Computed values

ScPtGa (space group P63/mmc) was studied in HISS+SOC, where its volume equals 17 Å³ per atom.